First-principles data

Task: estimate the PBE result for Pr3MnSi2 in Pnma.
Answer: volume 25.3 Å³ per atom